Simulation summary

crystal, space group, theory, lowest optical-branch frequency at the BZ center (negative for an imaginary mode) [cm⁻¹]
ω-tantalum metal, P6/mmm, PET-MAD-S 1.6 (machine-learned potential), -116.6